Calculated properties

C4H4N6O2 (P2_1/c, No. 14) was studied in r2SCAN+rVV10, where its mean C Bader volume equals 5.4 Å³, its mean H Bader volume equals 2.6 Å³, its mean O Bader volume equals 16.3 Å³ and its mean N Bader volume equals 13.4 Å³. Ta2LiNaSe4 (P-3m1, No. 164) was studied in DFT (r2SCAN), where its average electron effective mass equals 0.55 m_0. Within DFT (r2SCAN), TiPt2Al2 (Pmmn) is found to have a Re εr at 633 nm wavelength of 2.3 and an imaginary part of the dielectric constant at a wavelength of 633 nm of 20. Within DFT (r2SCAN), HfNi5As (P4/mmm) is found to have a number of 5d electrons per hafnium atom in filled states of 3.2, a band center ε_5d − EF of occupied Hf states of -3.41 eV, a number of 3d electrons per nickel atom in filled states of 8.9, a band center ε_3d − EF of occupied Ni states of -2.37 eV, a number of 4s electrons per arsenic atom in filled states of 1.6 and a band center ε_4s − EF of occupied As states of -12.82 eV.